Calculated properties

| Crystal | Space group | System | Functional | Remark | Result |
|---|---|---|---|---|---|
| Ga2B2N3As | #25 | - | optB88-vdW | - | m_h* (harmonic average over directions) 1.523 mₑ |
| GeC | #156 | -4.5% biaxial strain in the (0001) plane, other dimensions held | GFN1-xTB (tight binding) | - | m_h* (harmonic average over directions) 0.655 mₑ; strain energy 71.89 meV per atom; mean in-plane normal stress in the tension-positive convention -22.79 GPa |
| ZnPbS2 | #187 | - | optB88-vdW | - | m_h* (harmonic average over directions) 1.510 mₑ |
| HfGeO4 | #119 | - | RPBE+U | - | m_h* (harmonic average over directions) 4.029 mₑ |
| GaB7N8 | #44 | at 1.5 GPa | GFN1-xTB (tight binding) | doubtful: the gap is so narrow that the bands may be inverted | m_h* (harmonic average over directions) 1.806 mₑ |
| LaN3O6 | #160 | -1.2% biaxial strain in the (0001) plane | PBEsol | - | m_h* (harmonic average over directions) 2.562 mₑ; strain energy 1.081 meV per atom; mean in-plane normal stress in the tension-positive convention -1.095 GPa |
| HfSiO4 | I41md | - | PBEsol | - | m_h* (harmonic average over directions) 1.709 mₑ |
| HfNiO3 | #148 | - | AM05 | doubtful | m_h* (harmonic average over directions) 7.274 mₑ |
| K2MgF2Cl2 | I4/mmm | - | PBEsol | - | m_h* (harmonic average over directions) 1.641 mₑ |
| In2CdMg2SiO8 | #8 | +0.8% biaxial strain in the (001) plane | PBE | doubtful | m_h* (harmonic average over directions) 2.466 mₑ |
| cubic perovskite BiAlO3 | - | at 10 GPa | AM05 | doubtful | m_h* (harmonic average over directions) 1.165 mₑ |
| HgPb3Se4 | #166 | - | LAK | - | m_h* (harmonic average over directions) 0.575 mₑ |
| Al2TeSe | - | nanosheet | LDA | - | m_h* (harmonic average over directions) 0.235 mₑ |
| Ga3InO6 | #146 | - | LDA | doubtful | m_h* (harmonic average over directions) 1.492 mₑ |
| SnZrHf2O8 | #25 | - | PBEsol | doubtful | m_h* (harmonic average over directions) 1.691 mₑ |
| Ga8TeSe7 | #156 | -0.8% biaxial strain in the (0001) plane | PBEsol+D3 | - | m_h* (harmonic average over directions) 0.264 mₑ |